{"formula": "h-boron nitride", "case": "B–H defect pair (B(N)–Hᵢ), at the measured lattice, charge -1, atom: B with 1 H at 1.21 Å and 3 B at 1.56 to 1.60 Å, part of the defect", "xc": "HSE06 ΔSCF on r2SCAN geometries", "remark": "such values missed their lab check, which had only other elements", "core-level B 1s binding-energy shift (relative to the perfect crystal) [eV]": -7.10}